Calculated properties

* AlN (aluminium nitride), complex of Hf on the Al site and Hf on the Al site (Hf_Al–Hf_Al), charge 0, spin 1, about Cs symmetry, nucleus: Al with 4 N at 1.85 to 1.90 Å, 3.03 Å from the atom with the most spin: PBEsol on HSE06 geometries (remark: the ground state is unsure) quadrupole coupling constant CQ(²⁷Al) -3.45 MHz, net spin within the atom's Voronoi cell 0.040 electrons